Simulation summary

## GeP (R3m)
r2SCAN+rVV10 results
reflectivity at 450 nm: 41 %
reflectivity at 550 nm: 37 %
reflectivity at 633 nm: 35 %
reflectivity at 650 nm: 34 %

## La2AsS (P4/mmm)
r2SCAN+rVV10 results
reflectivity at 450 nm: 26 %
reflectivity at 550 nm: 24 %
reflectivity at 633 nm: 20 %
reflectivity at 650 nm: 19 %

## In2Pd4SrBa (P-6m2)
r2SCAN meta-GGA results
reflectivity at 450 nm: 41 %
reflectivity at 550 nm: 50 %
reflectivity at 633 nm: 54 %
reflectivity at 650 nm: 54 %

## Sr2Ag6Ga3 (R-3c)
r2SCAN meta-GGA results
reflectivity at 450 nm: 56 %
reflectivity at 550 nm: 63 %
reflectivity at 633 nm: 63 %
reflectivity at 650 nm: 63 %

## AuBa3O (C2/m)
r2SCAN+rVV10 results
reflectivity at 450 nm: 27 %
reflectivity at 550 nm: 44 %
reflectivity at 633 nm: 44 %
reflectivity at 650 nm: 45 %

## SnIn2Zn (P4/mmm)
r2SCAN meta-GGA results
reflectivity at 450 nm: 89 %
reflectivity at 550 nm: 88 %
reflectivity at 633 nm: 86 %
reflectivity at 650 nm: 86 %

## CuPt2Pd2 (Immm)
r2SCAN meta-GGA results
reflectivity at 450 nm: 65 %
reflectivity at 550 nm: 70 %
reflectivity at 633 nm: 74 %
reflectivity at 650 nm: 74 %

## Ga11CuLa (C2/m)
r2SCAN meta-GGA results
reflectivity at 450 nm: 79 %
reflectivity at 550 nm: 80 %
reflectivity at 633 nm: 81 %
reflectivity at 650 nm: 81 %

## ZnPdTi (P63/mmc)
r2SCAN meta-GGA results
reflectivity at 450 nm: 53 %
reflectivity at 550 nm: 64 %
reflectivity at 633 nm: 64 %
reflectivity at 650 nm: 63 %

## Pd12BaSi6 (R-3m)
r2SCAN meta-GGA results
reflectivity at 450 nm: 43 %
reflectivity at 550 nm: 52 %
reflectivity at 633 nm: 48 %
reflectivity at 650 nm: 48 %

## AlCuNiZr (P63mc)
r2SCAN meta-GGA results
reflectivity at 450 nm: 53 %
reflectivity at 550 nm: 49 %
reflectivity at 633 nm: 46 %
reflectivity at 650 nm: 45 %

## RhLa3C4 (C2/m)
r2SCAN meta-GGA results
reflectivity at 450 nm: 35 %
reflectivity at 550 nm: 40 %
reflectivity at 633 nm: 50 %
reflectivity at 650 nm: 52 %

## ZnZr2N (Cmcm)
r2SCAN meta-GGA results
reflectivity at 450 nm: 53 %
reflectivity at 550 nm: 53 %
reflectivity at 633 nm: 57 %
reflectivity at 650 nm: 57 %

## Sn7Mn8La21C12 (Fm-3m)
r2SCAN meta-GGA results
reflectivity at 450 nm: 40 %
reflectivity at 550 nm: 41 %
reflectivity at 633 nm: 46 %
reflectivity at 650 nm: 46 %

## Al3FeMn2 (P4/mmm)
r2SCAN meta-GGA results
reflectivity at 450 nm: 48 %
reflectivity at 550 nm: 54 %
reflectivity at 633 nm: 56 %
reflectivity at 650 nm: 56 %

## Y2Cu2Al (P4/mbm)
r2SCAN meta-GGA results
reflectivity at 450 nm: 50 %
reflectivity at 550 nm: 49 %
reflectivity at 633 nm: 56 %
reflectivity at 650 nm: 57 %

## La4B4Br5 (C2/m)
r2SCAN+rVV10 results
reflectivity at 450 nm: 18 %
reflectivity at 550 nm: 30 %
reflectivity at 633 nm: 23 %
reflectivity at 650 nm: 22 %

## AlAuNbTi (Pmmm)
r2SCAN meta-GGA results
reflectivity at 450 nm: 45 %
reflectivity at 550 nm: 49 %
reflectivity at 633 nm: 53 %
reflectivity at 650 nm: 54 %

## InIr2Sr2 (Immm)
r2SCAN meta-GGA results
reflectivity at 450 nm: 41 %
reflectivity at 550 nm: 49 %
reflectivity at 633 nm: 51 %
reflectivity at 650 nm: 50 %

## ScRuPdAl (P4mm)
r2SCAN meta-GGA results
reflectivity at 450 nm: 41 %
reflectivity at 550 nm: 47 %
reflectivity at 633 nm: 55 %
reflectivity at 650 nm: 56 %

## Zn4Au2AgCa (R-3m)
r2SCAN meta-GGA results
reflectivity at 450 nm: 65 %
reflectivity at 550 nm: 78 %
reflectivity at 633 nm: 80 %
reflectivity at 650 nm: 80 %

## MnNiP4 (P2/m)
r2SCAN meta-GGA results
reflectivity at 450 nm: 46 %
reflectivity at 550 nm: 51 %
reflectivity at 633 nm: 52 %
reflectivity at 650 nm: 52 %

## CuAsBr (R-3m)
r2SCAN+rVV10 results
reflectivity at 450 nm: 27 %
reflectivity at 550 nm: 28 %
reflectivity at 633 nm: 28 %
reflectivity at 650 nm: 29 %

## BaNiSb2 (Fmm2)
r2SCAN+rVV10 results
reflectivity at 450 nm: 40 %
reflectivity at 550 nm: 44 %
reflectivity at 633 nm: 52 %
reflectivity at 650 nm: 52 %

## Heusler GaFeCo2
r2SCAN meta-GGA results
reflectivity at 450 nm: 54 %
reflectivity at 550 nm: 72 %
reflectivity at 633 nm: 61 %
reflectivity at 650 nm: 60 %

## Pd3YB (P4mm)
r2SCAN meta-GGA results
reflectivity at 450 nm: 58 %
reflectivity at 550 nm: 55 %
reflectivity at 633 nm: 58 %
reflectivity at 650 nm: 58 %

## Pt2Ag5Au4 (P2/m)
r2SCAN meta-GGA results
reflectivity at 450 nm: 57 %
reflectivity at 550 nm: 63 %
reflectivity at 633 nm: 64 %
reflectivity at 650 nm: 65 %

## ZnY2Se (R-3m)
r2SCAN meta-GGA results
reflectivity at 450 nm: 33 %
reflectivity at 550 nm: 41 %
reflectivity at 633 nm: 48 %
reflectivity at 650 nm: 48 %

## Ga2Cu2MgY (P-3m1)
r2SCAN meta-GGA results
reflectivity at 450 nm: 46 %
reflectivity at 550 nm: 44 %
reflectivity at 633 nm: 56 %
reflectivity at 650 nm: 62 %

## TiNbMoMn (F-43m)
r2SCAN meta-GGA results
reflectivity at 450 nm: 52 %
reflectivity at 550 nm: 61 %
reflectivity at 633 nm: 64 %
reflectivity at 650 nm: 65 %

## ZrAuGa (P-6m2)
r2SCAN meta-GGA results
reflectivity at 450 nm: 52 %
reflectivity at 550 nm: 57 %
reflectivity at 633 nm: 54 %
reflectivity at 650 nm: 54 %

## Mo4W2V5 (C2/m)
r2SCAN meta-GGA results
reflectivity at 450 nm: 56 %
reflectivity at 550 nm: 58 %
reflectivity at 633 nm: 60 %
reflectivity at 650 nm: 60 %